First-principles data

crystal	space group	system	theory	result
tetragonal Al4 Cu1 Pt1	P4/mmm	-	PBEsol	a-axis lattice constant 4.189 angstrom; unit-cell parameter c 5.700 angstrom; mass per unit volume 6.084 g/cm^3; average nearest-neighbor distance 2.523 angstrom
hexagonal N2 Ta1 Ti1	P$\bar{6}$m2	at 2 gigapascals	LDA	a-axis lattice constant 2.914 angstrom; unit-cell parameter c 5.268 angstrom; mass per unit volume 11.01 g/cm^3; average nearest-neighbor distance 2.130 angstrom; minimum distance from Ta to its nearest neighbors 2.151 angstrom; longest center-to-vertex distance in the Ta coordination polyhedron 2.151 angstrom
rhombohedral K1 Li1 Nb2 O6	R32	at 6 gigapascals	PBEsol	a-axis lattice constant 5.387 angstrom; unit-cell parameter c 13.62 angstrom; mass per unit volume 4.770 g/cm^3; average nearest-neighbor distance 2.036 angstrom; minimum distance from K to its nearest neighbors 2.500 angstrom; longest center-to-vertex distance in the K coordination polyhedron 2.888 angstrom
trigonal Mo3 Se2 Te6 W1	P3m1	-	rVV10	a-axis lattice constant 3.535 angstrom; unit-cell parameter c 27.97 angstrom; mass per unit volume 7.654 g/cm^3; average nearest-neighbor distance 2.705 angstrom; minimum distance from W to its nearest neighbors 2.606 angstrom; longest center-to-vertex distance in the W coordination polyhedron 2.765 angstrom
monoclinic Ag3 Au2 Pd1 Sn2	Pm	biaxially strained by +0.5% in the (010) plane	PBE	a-axis lattice constant 5.199 angstrom; b 4.773 angstrom; unit-cell parameter c 6.101 angstrom; mass per unit volume 11.64 g/cm^3; average nearest-neighbor distance 2.924 angstrom; minimum distance from Ag to its nearest neighbors 2.916 angstrom
monoclinic Co1 Fe1 Ni1 Pt1	P2/m	-	PBEsol	a-axis lattice constant 4.359 angstrom; b 2.632 angstrom; unit-cell parameter c 4.418 angstrom; mass per unit volume 12.69 g/cm^3; average nearest-neighbor distance 2.546 angstrom; conventional-cell β 107.9 degrees
monoclinic Ga6 Se7	P2$_1$/m	biaxially strained by +1.5% in the (001) plane	PBEsol	a-axis lattice constant 8.916 angstrom; b 3.883 angstrom; unit-cell parameter c 16.37 angstrom; mass per unit volume 5.785 g/cm^3; average nearest-neighbor distance 2.546 angstrom; longest center-to-vertex distance in the Se coordination polyhedron 2.780 angstrom
monoclinic Ge3 Ni2 Pd2 Si1	Pm	[100] axis strained uniaxially by -1.5%	r²SCAN	a-axis lattice constant 5.402 angstrom; b 3.509 angstrom; unit-cell parameter c 6.062 angstrom; mass per unit volume 8.328 g/cm^3; average nearest-neighbor distance 2.376 angstrom; minimum distance from Si to its nearest neighbors 2.365 angstrom
orthorhombic Si7 Sn1	Amm2	biaxially strained by -1% in the (001) plane	r²SCAN	a-axis lattice constant 3.904 angstrom; b 7.818 angstrom; unit-cell parameter c 11.25 angstrom; mass per unit volume 3.049 g/cm^3; average nearest-neighbor distance 2.372 angstrom; minimum distance from Sn to its nearest neighbors 2.499 angstrom
tetragonal Ru9 Ta2 W1	P4/mmm	-	PBEsol	a-axis lattice constant 3.839 angstrom; unit-cell parameter c 11.55 angstrom; mass per unit volume 14.20 g/cm^3; average nearest-neighbor distance 2.698 angstrom; minimum distance from W to its nearest neighbors 2.684 angstrom; longest center-to-vertex distance in the W coordination polyhedron 2.714 angstrom
monoclinic Ge1 In2 O7 Si1	Cm	[100] axis strained uniaxially by -1.5%	PBEsol	a-axis lattice constant 6.501 angstrom; b 8.817 angstrom; unit-cell parameter c 4.865 angstrom; mass per unit volume 5.379 g/cm^3; average nearest-neighbor distance 1.764 angstrom; minimum distance from O to its nearest neighbors 1.608 angstrom
hexagonal I2 Mo1 P2 W1	P$\bar{6}$m2	at 8 gigapascals	PBE+D3(BJ)	a-axis lattice constant 3.233 angstrom; unit-cell parameter c 11.91 angstrom; mass per unit volume 9.171 g/cm^3; average nearest-neighbor distance 2.581 angstrom; minimum distance from Mo to its nearest neighbors 2.405 angstrom; longest center-to-vertex distance in the Mo coordination polyhedron 2.405 angstrom